First-principles data

trigonal GST-147, Zr_Sb defect (site 2 of 2), sublattice concentration 1/16 by r2SCAN+rVV10 → a 4.274 angstrom, lattice parameter c 24.05 angstrom, mean distance between the dopant and its 6 nearest neighbours 2.933 angstrom, ΔV/V (per-atom volumes) -0.101 %
hexagonal Sn₂RhIrMg₄ (P6̄m2) by HSE03 → DOS within ~0.4 eV of EF 0.343 states/eV per atom
tetragonal potassium tetrabromoplatinate(II) (P4/mmm), Te_Br defect, sublattice concentration 1/16 by HSE06 → a 7.564 angstrom, lattice parameter c 4.399 angstrom, average nearest-neighbor distance at the doped site 2.520 angstrom, ΔV/V (per-atom volumes) 1.774 %
L12 titanium trialuminide, Mg_Ti defect, sublattice concentration 1/8 by r2SCAN → substitution energy 1.9 eV
tetragonal SnFr₂I₄ (100) surface (I4/mmm), 12.3 Å thick by PBEsol → EA 3.3 eV
Al₃Cu₄W, film with its surfaces parallel to the (110) planes, ca. 8 Å thick, outermost aluminum exchanged for tantalum by r2SCAN → DOS within ~0.2 eV of EF 0.589 states/eV per atom
orthorhombic Au₂BrI (Cmme), Co_Au defect (6-fold site), sublattice concentration 1/16 by HSE06+D3(BJ) → calculated largest Eg near the Fermi energy 2.049 eV, calculated energy gap between occupied and unoccupied states 2.049 eV, net spin magnetization integrated over the cell 2 Bohr magnetons, largest local spin magnetic moment μ_spin 1.997 Bohr magnetons
monoclinic Rb₂HOBr (010) surface (P2₁/m), 8.8 Å thick by r2SCAN → EA 1.1 eV